Calculated properties

[r2SCAN+rVV10] SiHCl3 adsorbed on amorphous InGaZnO4 with 6.9 OH per nm², coverage 0.86 per nm², reacted: split into SiHCl2 (on O) and Cl (on Ga), 1 Si-Cl bond opened (remark: not checked against measurements; one small patch, and a learned potential made the glass; the surface is metastable, as it has a lower form; other products may be lower): E_ads for reactive adsorption from the gas phase (negative if exothermic) = -2.16 eV
[ωB97M-V//r2SCAN+rVV10] amorphous SiO2 with 4.1 OH per 100 Å² of surface, reaction [C2F3O2]* + Ru(tmm)(CO)3 → [C2F3O2]Ru(tmm)(CO)2* + CO (Ru(tmm)(CO)3 = tricarbonyl(trimethylenemethane)ruthenium) at a full inhibitor layer of CF3COOH (bound by CF3COOH + OH* → C2O2F3* + H2O; 3.4 per nm²), less one molecule per cell,, 1.45 nm² surface unit cell (remark: not checked against measurements; an unconfirmed saddle; one patch of a glass that a learned potential made; the slab has a lower form): ETS relative to the separated reactants = 0.94 eV, activation energy from the adsorbed state = 1.61 eV
[HSE06-D3(BJ)//r2SCAN+rVV10] Si(100)-(2×1):F with one F on each dimer atom, etch step (*Ge)(*Si)(*SiF)SiF + HF(g) → (*Ge)(*Si)SiF2 + *SiHF (HF breaking the Si-Si dimer bond; Ge in place of one of the site's Si neighbours), surface unit cell of 1.18 nm² (remark: r2SCAN+rVV10 missed its lab check on barriers): activation barrier relative to the adsorbed state = 1.61 eV, transition state energy with respect to the separated reactants = 1.29 eV, reverse activation barrier, Ea,rev = 2.70 eV
[vdW-DF2] Hf(OMe)4 adsorbed on bare Ru(0001), coverage 0.99 per nm², intact (remark: the same calculation in r2SCAN+rVV10 missed its lab check; counts from the monomer, though the vapour can be largely dimers): electronic adsorption energy ΔE_ads, exothermic negative = -1.53 eV